When KNa3Au2Sb2 (Pm) is calculated with r²SCAN+rVV10, the conduction-band effective mass is 0.23 m_e. We ran r²SCAN+U on CaFeGaO4 (Cmcm) and found that its conduction-band effective mass is 9.40 m_e. When K2Sr3I8 (C2/m) is calculated with r²SCAN+rVV10, the conduction-band effective mass is 0.59 m_e. When Li2MoO3(TeO3) (P21/c) is calculated with r2SCAN, the conduction-band effective mass is 5.20 m_e. When cubic Y2O3 (Ia-3) is calculated with r2SCAN, the conduction-band effective mass is 0.58 m_e. We ran r2SCAN on CaZn2(AsO4)2·4H2O (Pc) and found that its conduction-band effective mass is 0.51 m_e. When LiCe2N3 (Immm) is calculated with r2SCAN, the conduction-band effective mass is 15.00 m_e. When K2ZnPH (P2_1/m) is calculated with r2SCAN, the conduction-band effective mass is 0.57 m_e. We ran r2SCAN on Pb8Zn(BO3)6 (R-3) and found that its conduction-band effective mass is 2.20 m_e. We ran r²SCAN+rVV10 on RbDyCdBr6 (P-31c) and found that its conduction-band effective mass is 0.89 m_e. We ran r²SCAN+U on MnFeO3 (Ibca) and found that its conduction-band effective mass is 4.70 m_e. We ran r2SCAN on CdSnGeO5 (C2/c) and found that its conduction-band effective mass is 0.27 m_e. When PuTa4O12 (I4/mmm) is calculated with r2SCAN, the conduction-band effective mass is 31.00 m_e. We ran r²SCAN+rVV10 on dirubidium telluride (P6_3/mmc) and found that its conduction-band effective mass is 0.26 m_e. When FeP4 (P21/c) is calculated with r2SCAN, the conduction-band effective mass is 0.93 m_e. When Na2ZnGeO4 (Pc) is calculated with r2SCAN, the conduction-band effective mass is 0.39 m_e.